[r2SCAN+rVV10] P42/nmc tetragonal ZrO₂ containing 3.12% yttrium and 3.12% vanadium on the metal sites, stress-free, Zr₃₀YVO₆₄ SQS supercell, one configuration (remark: this method missed its lab check): average low-frequency dielectric constant at constant strain = 41.0, smallest principal component of the clamped static dielectric tensor = 20.5, intermediate principal value of the clamped static dielectric tensor = 50.2, highest principal static relative permittivity at constant strain = 52.4